{"compound": "CsAgF5", "space_group": "C2/m", "system": "on the lattice of FrAgF5", "method": "PBEsol", "near-Fermi-level density of states (DOS, window half-width ≈ 0.2 eV) [states/eV per atom]": 0.074}
{"compound": "Ca₆ZrS₈", "space_group": "No. 225", "method": "r²SCAN", "formation energy from the elements [eV atom⁻¹]": -2.4}
{"compound": "Ca₄TeSeF₄", "space_group": "No. 65", "system": "+3% biaxial strain parallel to (001)", "method": "PBEsol", "calculated E_g (direct) [eV]": 2.205}
{"compound": "CaPdNiP₂", "space_group": "No. 119", "method": "r2SCAN+SOC", "atomic volume [Å^3/atom]": 15}
{"compound": "CsRbCdMg₂O₄", "space_group": "No. 8", "method": "PBEsol", "formation energy from the elements [eV atom⁻¹]": -1.8}
{"compound": "ordered NaIn₂I₀.₅Cl₂.₅", "space_group": "No. 12", "method": "PBEsol", "remark": "doubtful: the cell and its end members may not have kept one structure", "energy of mixing ΔE_mix (reference states: NaIn₂I₃ and NaIn₂Cl₃, both in space group Immm) [meV per atom]": 3.056}
{"compound": "MgHe₂TiF₆", "space_group": "No. 225", "method": "PBEsol", "ν_VRH": 0.276, "polycrystalline longitudinal elastic wave velocity v_l [km/s]": 7.095, "aggregate shear-wave velocity V_S [km/s]": 3.945, "θ_D from elastic constants [K]": 579.4}
{"compound": "ScAlPAs", "space_group": "No. 160", "system": "+0.5% biaxial strain parallel to (11-20)", "method": "MS-B86bl", "atomic volume [Å^3/atom]": 25}
{"compound": "PdTl₂F₆", "space_group": "No. 225", "method": "B1WC", "atomic volume [Å^3/atom]": 17}
{"compound": "Sc₂FeRuIn₂", "space_group": "No. 38", "system": "+1.2% axial strain in the [100] direction", "method": "HSE06", "cell parameter a [angstrom]": 4.723, "b-axis lattice constant [angstrom]": 4.668, "unit-cell parameter c [angstrom]": 9.674, "calculated density [g/cm3]": 7.420, "average nearest-neighbour interatomic distance [angstrom]": 2.732, "shortest Ru–neighbor distance in the first coordination shell [angstrom]": 2.701}
{"compound": "Pb3CdSTe3", "space_group": "R3m", "method": "mTASK", "remark": "doubtful", "m_e* [mₑ]": 0.17}
{"compound": "AgAuAs₂O₄", "space_group": "No. 6", "method": "LDA", "remark": "doubtful", "hole eff. mass (directional harmonic avg.) [mₑ]": 0.558}
{"compound": "In2Al3As5", "space_group": "I-4m2", "system": "at 4 GPa", "method": "r2SCANh", "calculated E_gap [eV]": 2.1}
{"compound": "ZnPbGeO₄", "space_group": "No. 26", "method": "r2SCAN+rVV10", "near-Fermi-level density of states (DOS, window half-width ≈ 0.4 eV) [states/eV per atom]": 0.122}
{"compound": "YAgPb₂S₄", "space_group": "No. 10", "method": "LDA", "remark": "doubtful", "hole eff. mass (directional harmonic avg.) [mₑ]": 0.355}
{"compound": "In₃BN₂P₂", "space_group": "No. 156", "method": "PBEsol", "atomic volume [Å^3/atom]": 17}